Simulation summary

PBEsol on rescaled r²SCAN geometries gives tetragonal ditantalum silicide (Ta₂Si) (I4/mcm, tetragonal) (remark: not checked against measurements) a bulk ballistic conductance per unit area along [11̄1̄] at room temperature of 0.442 ×10¹⁵ S/m².